strontium calcium gallium oxide (SrCa2Ga4O9) [R32, rhombohedral] by MACE-MPA-0+D3(BJ) (machine-learned potential) -> mean atomic volume 12 Å3/atom